1. NbMoSe2S2 in P3m1, uniaxially strained by -0.5% along [1-100]: PBE+D3(BJ) atomic volume 19.1 Å³ per atom
2. Pb3GeSSe2Te, ultrathin sheet, uniaxial strain of +1.5% parallel to the shortest primitive vector, no Poisson relaxation: GLLB-SC hole conductivity effective mass (directional harmonic mean) 0.303 m_0